{"compound": "first TS of aqueous HF2⁻/NH4⁺-mediated Si-N bond cleavage in the silicon nitride model cluster Si(NHSiH3)2(NH2)-NHSiH3", "system": "3 further explicit waters, etchant at 1 mol/L, its parts already together, associative path; at this point: Si-F forms", "method": "B3LYP-D4/C-PCM", "Si-N distance (bond to the leaving group) [Å]": 1.750, "magnitude of the imaginary frequency [cm-1]": 114, "Si-F distance (forming bond) [Å]": 2.272, "angle between the forming bond and the bond to the leaving group [degrees]": 174}